Calculated properties

Os3Mo [P63/mmc] by r²SCAN => signed spin polarisation of the current (majority +, minority −) 0.00 %, smallest principal plasma frequency 5.25 eV, largest principal plasma frequency 8.27 eV, ρ_0λ 7.0 10⁻¹⁶ Ω m², resistivity times electron mean free path along the axis where the product is smallest 4.3 10⁻¹⁶ Ω m², ρλ along the worst axis 10.1 10⁻¹⁶ Ω m²
CoTmSi2 [Cmcm] by r²SCAN => enthalpy of formation -0.75 eV atom⁻¹